{"formula": "C2H2Cl4", "sg": "P2_1/c, no. 14", "xc": "HISS", "calculated minimum vertical band gap [eV]": 7.812}